RPBE//rev-vdW-DF2 gives SiH2I2(ads) → SiHI2(ads) + H(ads) on Me-amd-precovered (1.9 nm⁻²) Ni/Si-terminated NiSi(111) (1.54 nm² cell, Me-amd: N,N'-dimethylacetamidinate) (remark: the layer rearranges into a higher form than its reference, and a lower one may exist; the search may have missed a lower arrangement of the layer; getting through the layer probably has a higher barrier; only an estimate, as no saddle converged) an Ea,rev (from separately adsorbed products) of 1.94 eV and a TS energy vs. gas-phase reactant of 0.96 eV.
rev-vdW-DF2 predicts that a bilayer of ZrSSe (S-Zr-Se from the bottom) on ZrSSe (Se-Zr-S from the bottom) in AcB BaC stacking (sites lettered from the bottom, anions in capitals) (remark: not checked against measurements; sensitive to the choice of valence shells) has an energy relative to AcB CbA stacking of 46.73 meV per unit cell and an interlayer separation measured between the facing planes of atoms of 3.446 Å.
HSE06 on r²SCAN geometries gives an O atom (bonded to 1 Ga and 3 Zn; to 1 Ga and 2 Zn without the defect; 3.71 Å from the defect) at interstitial H (charge +1; as a hydroxyl; nearest metals Ga at 2.4 Å, Ga at 2.4 Å, Zn at 2.4 Å, Ga at 2.8 Å and Zn at 3.1 Å) in amorphous In-Ga-Zn oxide (In:Ga:Zn = 1:4:1) (remark: such values missed their lab check; a learned potential made the glass) an oxygen-17 quadrupolar coupling C_Q of -2.39 MHz.
rev-vdW-DF2 gives the band of the O-H stretch of hydrogen-bonded OH bonded to Hf and Si (one mode per cell) at the reacting site before the step O-HfCl3* + iPrOH → O-HfCl2(OiPr)* + HCl (earlier: HfCl4 binds at O-H and loses Cl as HCl) on (101) surface of α-cristobalite SiO2 with 4.9 Q³ silanols/nm² (1.6 nm² cell) (remark: such values missed their lab check in r2SCAN+rVV10) a harmonic normal-mode frequency of 3392 cm^-1.
r²SCAN on r²SCAN+rVV10 geometries predicts that an N atom (bonded to 2 C and Al; one of 3 alike) of intact adsorbed Al(NMe2)3 on Ir(111) surface with a 1/4 ML (2×2) oxygen overlayer in fcc hollow sites (coverage 0.98 per nm²) has a net Bader charge of the nitrogen atom in the ground state of -1.45 e, a Bader charge of N with the core hole (hole charge included) of -1.31 e and a Bader electrons gained by the adsorbate upon core-hole creation (overestimates the charge transfer) of 0.66.
RPBE predicts that a defect pair of substitutional C on the S site and substitutional Re on the Mo site in 2H-molybdenum disulphide (2H polytype, at the measured lattice, charge +1, Cs symmetry, local vibrational mode: the 3rd highest of 3) has a mode frequency (harmonic) of 592 cm^-1.
HSE06 gives Ge on Ga's site next to Li on Ga's site in wurtzite GaN (P63mc) (in its lowest form at each charge) (remark: not checked against measurements) a change in defect formation energy at -1.5% volumetric strain under hydrostatic deformation, charge state +1, Fermi level at the VBM of 39 meV, a change in defect formation energy at +1.5% volumetric strain under hydrostatic deformation, charge state +1, Fermi level at the VBM of -49 meV, an E_form(ε_biax = -2%) − E_form(ε_biax = 0), (001) plane, q = +1, EF = EV of 165 meV, an E_form(ε_biax = +2%) − E_form(ε_biax = 0), (001) plane, q = +1, EF = EV of -100 meV, an E_form(ε = -1%) − E_form(ε = 0), uniaxial σ ∥ [100], q = +1, EF = EV, lowest-energy orientation of 42 meV and an E_form(ε = +1%) − E_form(ε = 0), uniaxial σ ∥ [100], q = +1, EF = EV, lowest-energy orientation of -17 meV.
HSE06 on r²SCAN geometries predicts that a Zn atom (bonded to 4 O; 3.67 Å from the defect) at an O vacancy holding one H (charge -1; as H on metal; the missing O was bonded to 3 In and 1 Zn; nearest metals In at 2.0 Å, In at 2.1 Å, Zn at 2.4 Å, Zn at 3.2 Å and Zn at 3.2 Å) in a-InGaZnO (In:Ga:Zn = 2:1:3) (remark: such values missed their lab check; a learned potential made the glass; it may ionize in a larger cell; metals trap two of the electrons, and in HSE06 such forms are almost never as stable as charge +1; includes a lasting rearrangement of the glass) has a ⁶⁷Zn NQCC (C_Q) of -23.0 MHz.
PBEsol gives scandium trialuminide (Al3Sc) (Pm-3m, cubic) (L12 structure, in uniaxial strain normal to (111), lateral lattice held) (remark: not checked against measurements) a theoretical strength σth without Poisson contraction (uniaxial strain, first Cauchy stress peak) of 15.9 GPa and a nominal tensile strain at the stress maximum of 21 %.
HSE06-D3(BJ)//r²SCAN+rVV10 predicts that the ligand transfer F* + SOCl2 → Cl* + SOFCl, which hands Cl to a top Zr atom (originally bonded to 6 F) on ZrF4(100) in the β phase (1.54 nm² cell) (remark: r2SCAN+rVV10 missed its lab check on barriers; a higher saddle may lie on the way; a lower path may exist) has a ΔE‡ relative to the adsorbed state of 1.35 eV, a transition-state energy relative to the separated reactants of 0.32 eV, a reverse barrier from the adsorbed products of 0.45 eV and an overall barrier height with desorption, max(Ej − Ei) for state j after state i of 1.35 eV.
PBEsol on rescaled r²SCAN geometries gives a free-standing 1.12 nm thick (101) film of CuAl2 (I4/mcm) (18 atomic layers, both faces Al-terminated and cut 0.34 Å above the next Cu layer, with 4.3 O atoms/nm² adsorbed in an ordered layer on the top face, 300 K, current along [1-1-1]) (remark: not checked against measurements) a width-normalized ballistic conductance of 6.73 G₀/nm, a ballistic conductance per unit cross-sectional area of 0.463 ×10¹⁵ S/m², a ratio of ballistic conductance per cross-sectional area to that of the bulk of 0.471 and a σ/σ_bulk (same constant τ) of 0.251.
r2SCAN predicts that a single In interstitial in densified amorphous SiO2 (charge +1, mean over cells' lowest sites) (remark: this method missed its lab check; the glass is a bond-switching model) has a shortest interatomic distance from In of 2.70 Å.